Computed values

Zr3InN (Cmcm) / r2SCAN+rVV10 / volume per atom 18.4 A^3/atom
Zn₆Sn₅SiSb₃As₉ (P1), NSP calculation / r2SCAN+rVV10 / volume per atom 25.8 A^3/atom
Ba₄RhPt₃Si₃Sb (R3) / r2SCAN / volume per atom 26.0 A^3/atom
Mn(OH)F (P-3m1) / r2SCAN+U+rVV10 / volume per atom 10.3 A^3/atom
TiNb₃O₆ (R3̄) / r2SCAN / volume per atom 13.1 A^3/atom
Sc₃Co₃Al₂Te (P4/nmm) / PBEsol / volume per atom 16.7 A^3/atom
NaSr4SiS4 (P-42m) / r2SCAN / volume per atom 27.1 A^3/atom
Li3Cu3Zn2Al6SeS13 (P1) / r2SCAN / volume per atom 19.2 A^3/atom
Hf₃TaMn₃Fe₅ (P3m1) / r2SCAN / volume per atom 14.4 A^3/atom
MoZn₄In₈Sn₃P₁₆ (P4̄m2) / r2SCAN / volume per atom 23.9 A^3/atom
Rb₃GdMgHfO₆ (P6̄c2) / r2SCANh / volume per atom 15.5 A^3/atom
Hf₆ReZn₅ (Cmmm) / PBEsol / volume per atom 17.3 A^3/atom